First-principles data

When a dilute Sb impurity in alpha-molybdenum disilicide (I4/mmm) is calculated with DFT-r2SCAN (remark: it replaces Si; with a chemical potential of -0.55 eV for the replaced atom), the heat of solution from its element is 1.76 eV. When a dilute Ta impurity in face-centered cubic gold is calculated with DFT-r2SCAN (remark: it replaces Au), the heat of solution from its element is 0.23 eV, the heat of solution at saturation is 0.54 eV, the change of volume is 0.1 Å³ per solute atom and the strongest binding with a neighbouring vacancy is -0.15 eV. We ran DFT-r2SCAN on a dilute Sn impurity in half-Heusler AuMnSb (remark: it replaces Sb; with a chemical potential of 0.0 eV for the replaced atom) and found that its heat of solution from its element is -0.37 eV. When a dilute Zn impurity in In₃Rh₂Ti₃ (P-62m) is calculated with DFT-r2SCAN (remark: it replaces In; with a chemical potential of -0.27 eV for the replaced atom), the heat of solution from its element is -0.14 eV.